[DFT (PBE)] Al (aluminium), (110) slab, 5.6 Å thick: density of electronic states g(E) within roughly 0.2 eV on either side of the Fermi level = 0.439 states/eV per atom
[DFT (PBE)] CoMnAs2(100) surface (Pmn2_1), 5.2 Å thick: density of electronic states g(E) within roughly 0.2 eV on either side of the Fermi level = 0.673 states/eV per atom, spin polarization around the Fermi energy = -0.12 %, maximum site-projected spin moment = 3.119 μ_B
[DFT (PBEsol)] L12 AuAg3(111) surface, 9.4 Å thick (remark: doubtful): density of electronic states g(E) within roughly 0.2 eV on either side of the Fermi level = 0.212 states/eV per atom
[DFT-LDA] PtNiAl3 (P3m1), (11-20) surface, 4.1 Å film (remark: doubtful): density of electronic states g(E) within roughly 0.2 eV on either side of the Fermi level = 0.519 states/eV per atom
[DFT (PBE)] Hf2TaNbC4(110) surface (P4/mmm), 4.6 Å thick (remark: doubtful): density of electronic states g(E) within roughly 0.2 eV on either side of the Fermi level = 0.349 states/eV per atom
[rev-vdW-DF2] BiMoN3 (P4mm), sheet, 2 layers: density of electronic states g(E) within roughly 0.2 eV on either side of the Fermi level = 0.419 states/eV per atom
[WC+SOC] Cu3Ga(0001) surface (P6_3/mmc), 4.3 Å thick (remark: doubtful): density of electronic states g(E) within roughly 0.2 eV on either side of the Fermi level = 0.266 states/eV per atom
[DFT (PBE)] WTaO4(100) surface (P-42_1m), 5.0 Å thick: density of electronic states g(E) within roughly 0.2 eV on either side of the Fermi level = 0.415 states/eV per atom
[DFT (PBE)] CSi2 (Imm2): density of electronic states g(E) within roughly 0.2 eV on either side of the Fermi level = 0.140 states/eV per atom
[DFT (PBEsol)] ordered PdGe0.5Si0.5 (Pmn2_1): density of electronic states g(E) within roughly 0.2 eV on either side of the Fermi level = 0.260 states/eV per atom
[DFT (PBE)] NiSi2 (nickel disilicide), (111)-oriented film, ~9 Å thick: density of electronic states g(E) within roughly 0.2 eV on either side of the Fermi level = 0.335 states/eV per atom
[r2SCAN meta-GGA] TaW (Cmmm): density of electronic states g(E) within roughly 0.2 eV on either side of the Fermi level = 0.729 states/eV per atom, average vF = 6.506 10⁵ m/s
[DFT (PBEsol)] NiHI (P63/mmc), (11-20) surface, 11.1 Å film: density of electronic states g(E) within roughly 0.2 eV on either side of the Fermi level = 0.647 states/eV per atom
[optB88-vdW] alpha-elemental chromium(110) surface, 8.0 Å thick (remark: doubtful): density of electronic states g(E) within roughly 0.2 eV on either side of the Fermi level = 1.082 states/eV per atom
[DFT (PBE)] W2AlN(10-10) surface (P6_3/mmc), 9.8 Å thick: density of electronic states g(E) within roughly 0.2 eV on either side of the Fermi level = 0.532 states/eV per atom
[DFT-LDA] CuSnO2 (P4mm), sheet, 3 layers (remark: doubtful): density of electronic states g(E) within roughly 0.2 eV on either side of the Fermi level = 0.485 states/eV per atom
[DFT (PBEsol)] RuGe2(111) surface (Fm-3m), 16.9 Å thick: density of electronic states g(E) within roughly 0.2 eV on either side of the Fermi level = 0.719 states/eV per atom
[DFT (PBEsol)] rock-salt columbium carbide(110) surface (Fm-3m), 7.9 Å thick: density of electronic states g(E) within roughly 0.2 eV on either side of the Fermi level = 0.509 states/eV per atom
[optB86b-vdW] MnNbP2 (P-3m1): density of electronic states g(E) within roughly 0.2 eV on either side of the Fermi level = 0.593 states/eV per atom, average vF = 3.029 10⁵ m/s, spin polarization around the Fermi energy = -11.21 %, maximum site-projected spin moment = 1.992 μ_B
[DFT-LDA] CoB (Pnma) (remark: doubtful): density of electronic states g(E) within roughly 0.2 eV on either side of the Fermi level = 0.169 states/eV per atom
[r2SCAN meta-GGA] WTiO4(010) surface (Cmmm), 6.9 Å thick: density of electronic states g(E) within roughly 0.2 eV on either side of the Fermi level = 0.722 states/eV per atom
[vdW-DF2] Heusler MnCo2Si(110) surface (Fm-3m), 7.9 Å thick: density of electronic states g(E) within roughly 0.2 eV on either side of the Fermi level = 0.670 states/eV per atom, spin polarization around the Fermi energy = 14.63 %, maximum site-projected spin moment = 3.524 μ_B
[r²SCAN+rVV10] TiNi2Al3 (P-3m1): density of electronic states g(E) within roughly 0.2 eV on either side of the Fermi level = 0.777 states/eV per atom
[r2SCAN meta-GGA] MoSi2-type Zr2Pd (I4/mmm): density of electronic states g(E) within roughly 0.2 eV on either side of the Fermi level = 0.603 states/eV per atom, average vF = 4.724 10⁵ m/s
[DFT (PBE)] CoPtGe2 (Pmn21) (remark: doubtful): density of electronic states g(E) within roughly 0.2 eV on either side of the Fermi level = 0.255 states/eV per atom
[revPBE] CsCl-type LiPb(110) surface, 5.0 Å thick: density of electronic states g(E) within roughly 0.2 eV on either side of the Fermi level = 0.574 states/eV per atom
[WC] CoNiSi2 (Pmn21), (010) surface, 5.1 Å film: density of electronic states g(E) within roughly 0.2 eV on either side of the Fermi level = 1.019 states/eV per atom
[DFT (PBE)] NbSiAs(100) surface (P4/nmm), 10.4 Å thick: density of electronic states g(E) within roughly 0.2 eV on either side of the Fermi level = 0.410 states/eV per atom
[DFT (PBE)] CdSe (Fm-3m), (110) surface, 9.9 Å film: density of electronic states g(E) within roughly 0.2 eV on either side of the Fermi level = 0.199 states/eV per atom
[DFT (PBEsol)] MnFe (P4/mmm), (101) surface, 11.9 Å film (remark: doubtful): density of electronic states g(E) within roughly 0.2 eV on either side of the Fermi level = 1.345 states/eV per atom
[r2SCAN meta-GGA] rock-salt titanium(IV) carbide(001) surface, 17.2 Å thick: density of electronic states g(E) within roughly 0.2 eV on either side of the Fermi level = 0.125 states/eV per atom
[r²SCAN+rVV10] MgNi2Ga (Fm-3m): density of electronic states g(E) within roughly 0.2 eV on either side of the Fermi level = 0.593 states/eV per atom, average vF = 5.399 10⁵ m/s